Sc2Te (I4/mmm) was studied in r2SCAN+SOC, where its near-Fermi-level density of states (DOS, window half-width ≈ 0.2 eV) equals 0.909 states/eV per atom. Ag4Pd4Ge (I4/mmm) was studied in rev-vdW-DF2, where its near-Fermi-level density of states (DOS, window half-width ≈ 0.2 eV) equals 0.404 states/eV per atom. HfZn3 (P4/mmm) was studied in HSE, where its near-Fermi-level density of states (DOS, window half-width ≈ 0.2 eV) equals 0.362 states/eV per atom, its GH equals 47.20 GPa, its isotropic Young's modulus in the Voigt–Reuss–Hill (VRH) scheme equals 120.7 GPa, its C11 equals 129.7 GPa, its C12 equals 76.41 GPa and its C13 equals 73.16 GPa. Within GGA-PBEsol, Y2CoSn3 (Cm) is found to have a near-Fermi-level density of states (DOS, window half-width ≈ 0.2 eV) of 0.603 states/eV per atom, a GH of 35.91 GPa, an isotropic Young's modulus in the Voigt–Reuss–Hill (VRH) scheme of 93.99 GPa, an intraband plasma frequency ωp (isotropic average) of 2.671 eV, a directionally averaged resistivity–mean free path product of 24.16 10⁻¹⁶ Ω m² and a νH of 0.309. TaNbAu3 (Cmcm) was studied in DFT-LDA, where its near-Fermi-level density of states (DOS, window half-width ≈ 0.2 eV) equals 0.678 states/eV per atom. SrCa2Zn (P4mm) was studied in DFT-LDA, where its near-Fermi-level density of states (DOS, window half-width ≈ 0.2 eV) equals 0.926 states/eV per atom and its average vF equals 3.053 10⁵ m/s. Within DFT-LDA, CaPdAlSi2 (I-4m2) is found to have a near-Fermi-level density of states (DOS, window half-width ≈ 0.2 eV) of 0.224 states/eV per atom. Within SCAN+rVV10, MnIn (P6/mmm) is found to have a near-Fermi-level density of states (DOS, window half-width ≈ 0.2 eV) of 0.520 states/eV per atom, a DOS spin polarization near EF of -49.62 % and a largest local magnetic moment (spin contribution) of 3.741 μB. Hf3TiCN3 (Pmm2) was studied in HSE (remark: doubtful: the k-mesh, or the interpolation on it, may be too coarse), where its near-Fermi-level density of states (DOS, window half-width ≈ 0.2 eV) equals 0.266 states/eV per atom. Within AM05, ordered Hf0.5Zr1.5CN (Cmmm) is found to have a near-Fermi-level density of states (DOS, window half-width ≈ 0.2 eV) of 0.253 states/eV per atom. CaZn2 (Fd-3m) was studied in AM05, where its near-Fermi-level density of states (DOS, window half-width ≈ 0.2 eV) equals 0.504 states/eV per atom. Within vdW-DF3-opt1, NbCdBr4 (C2/m) is found to have a near-Fermi-level density of states (DOS, window half-width ≈ 0.2 eV) of 0.484 states/eV per atom.